First-principles data

1. Ni7O8 (space group Fm-3m), (211) surface: DFT (r2SCAN) ionization energy 5.12 eV